First-principles data

[r2SCAN+rVV10] CsSmGeSe₄ (space group P2₁2₁2₁): per-atom electron population of the occupied Se(4p) states = 4.6, centre of gravity of the occupied Se 4p states with respect to the top of the valence band = -1.76 eV